Computed values

## AuCo2Sn2 in Pmma
SCAN results
density of states within about 0.2 eV of the Fermi level: 0.489 states/eV per atom
spin polarisation near the Fermi level: -14.99 %
largest spin moment on one atom: 1.267 μB

## infinite-layer NiLaO2
optPBE-vdW results
density of states within about 0.2 eV of the Fermi level: 0.320 states/eV per atom
mean Fermi velocity: 4.611 10⁵ m/s
spin polarisation near the Fermi level: -12.60 %
largest spin moment on one atom: 0.139 μB

## GeSb in R3m, on the lattice of SiSb
r2SCAN+rVV10 results
density of states within about 0.2 eV of the Fermi level: 0.059 states/eV per atom
shear modulus (Hill average): 21.10 GPa
Young's modulus (Hill average): 52.27 GPa
elastic constant C11: 112.4 GPa
elastic constant C12: 33.87 GPa
elastic constant C13: 15.66 GPa

## RhMo3V4 in P4/mmm
r²SCAN results
density of states within about 0.2 eV of the Fermi level: 0.856 states/eV per atom

## TiNiCoTa in F-43m
r²SCAN results
density of states within about 0.2 eV of the Fermi level: 0.838 states/eV per atom
mean Fermi velocity: 2.070 10⁵ m/s
spin polarisation near the Fermi level: -16.89 %
Young's modulus (Hill average): 200.4 GPa
largest spin moment on one atom: 1.678 μB
Poisson's ratio (Hill average): 0.320

## Sn4ZnCu3La2 in P-4m2, +1.5% isotropic strain within the (001) plane
GGA-PBEsol results
density of states within about 0.2 eV of the Fermi level: 0.269 states/eV per atom
energy relative to the unstrained cell: 3.236 meV/atom
mean in-plane stress, positive in tension: 1.622 GPa

## SrEuHg4Sn4 in P4mm
r²SCAN results
remark: doubtful
density of states within about 0.2 eV of the Fermi level: 0.300 states/eV per atom

## PtSrGe3 in I4mm, (001) plane strained biaxially by -4.5%, remaining dimensions unchanged
GGA-PBEsol results
density of states within about 0.2 eV of the Fermi level: 0.273 states/eV per atom
energy relative to the unstrained cell: 56.20 meV/atom
mean in-plane stress, positive in tension: -10.97 GPa

## Mn3Co4Pt in P-4m2
rev-vdW-DF2 results
density of states within about 0.2 eV of the Fermi level: 1.921 states/eV per atom
spin polarisation near the Fermi level: 12.29 %
largest spin moment on one atom: 3.207 μB

## In4AuLiBa2 in Amm2
HSEsol+SOC results
density of states within about 0.2 eV of the Fermi level: 0.396 states/eV per atom

## Ir2FeW in P4/mmm
r2SCAN+SOC results
density of states within about 0.2 eV of the Fermi level: 0.511 states/eV per atom

## Co3CuAl4 in P4/mmm, +1.2% uniaxial strain along [100]
AM05 results
density of states within about 0.2 eV of the Fermi level: 0.415 states/eV per atom

## HfTa2SiC4 in P3m1, at the lattice parameters of Ta2TiSiC4
TM results
density of states within about 0.2 eV of the Fermi level: 0.439 states/eV per atom

## Zn2NiSc3 in P-3m1
LDA results
density of states within about 0.2 eV of the Fermi level: 0.727 states/eV per atom

## CrCo2CuO4 in C2/m
r²SCAN results
density of states within about 0.2 eV of the Fermi level: 0.099 states/eV per atom
spin polarisation near the Fermi level: -3.73 %
largest spin moment on one atom: 3.696 μB

## YCo2NiGa4 in R-3m
HSE06 results
density of states within about 0.2 eV of the Fermi level: 0.372 states/eV per atom

## AlCu2Pt2Ti3 in Pmm2
SCAN+rVV10 results
density of states within about 0.2 eV of the Fermi level: 0.756 states/eV per atom

## Al3NbMo4 in P4/mmm, -0.5% biaxial strain in the (100) plane
r²SCAN results
density of states within about 0.2 eV of the Fermi level: 0.557 states/eV per atom
energy relative to the unstrained cell: 1.187 meV/atom
mean in-plane stress, positive in tension: -2.145 GPa

## Co5In2Ni in R3m, on the lattice of Co5Pd2Ni
WC results
density of states within about 0.2 eV of the Fermi level: 0.967 states/eV per atom
spin polarisation near the Fermi level: -56.96 %
largest spin moment on one atom: 1.673 μB

## Ta2Fe3Ni in R-3m, spins 120° order
SOGGA results
density of states within about 0.2 eV of the Fermi level: 1.571 states/eV per atom
largest spin moment on one atom: 0.671 μB
energy relative to the parallel start: 95.59 meV per Fe atom

## Ag6Au2Ti in C2/m
GGA-PBEsol results
density of states within about 0.2 eV of the Fermi level: 0.464 states/eV per atom

## AuW3 in Pm-3n, uniaxial ε_[111] = +1.6%, ε⊥ = 0
AM05 results
remark: doubtful
density of states within about 0.2 eV of the Fermi level: 0.638 states/eV per atom

## Co6RhMo in P4/mmm
LDA (VWN) results
density of states within about 0.2 eV of the Fermi level: 1.427 states/eV per atom
spin polarisation near the Fermi level: -3.17 %
largest spin moment on one atom: 1.206 μB

## CuPdCa2P2 in P-6m2, (0001) plane strained biaxially by +2%, remaining dimensions unchanged
LDA results
density of states within about 0.2 eV of the Fermi level: 0.312 states/eV per atom
energy relative to the unstrained cell: 13.16 meV/atom
mean in-plane stress, positive in tension: 5.449 GPa

## PdPb2O3 in Immm
GGA-PBEsol results
density of states within about 0.2 eV of the Fermi level: 0.146 states/eV per atom
shear modulus (Hill average): 31.71 GPa
Young's modulus (Hill average): 86.53 GPa
Poisson's ratio (Hill average): 0.365
longitudinal speed of sound in a polycrystal: 3.889 km/s
transverse speed of sound in a polycrystal: 1.795 km/s

## Ni3P2 in P-4m2, on the lattice of Rh3P2
r²SCAN results
density of states within about 0.2 eV of the Fermi level: 0.731 states/eV per atom

## Pd4AuSc in F-43m, at the lattice parameters of ErAuPd4
r²SCAN results
density of states within about 0.2 eV of the Fermi level: 0.601 states/eV per atom
shear modulus (Hill average): 49.41 GPa
Young's modulus (Hill average): 131.3 GPa
elastic constant C11: 181.6 GPa
elastic constant C12: 100.4 GPa
elastic constant C44: 56.33 GPa

## Sc2Zr3Co2 in C2/m, at 6 GPa
r²SCAN results
density of states within about 0.2 eV of the Fermi level: 1.027 states/eV per atom

## CoPdHf3Si4 in Cm
optB86b-vdW results
density of states within about 0.2 eV of the Fermi level: 0.491 states/eV per atom

## Al3P2Sb in Immm, at the lattice parameters of Al3As2Sb
r²SCAN results
density of states within about 0.2 eV of the Fermi level: 0.245 states/eV per atom

## BiZrSc in I4/mmm
vdW-DF2 results
density of states within about 0.2 eV of the Fermi level: 1.324 states/eV per atom

## A15 PdV3 in Pm-3n, uniaxial strain ∥ [111]: +1.5%
mBEEF results
density of states within about 0.2 eV of the Fermi level: 1.491 states/eV per atom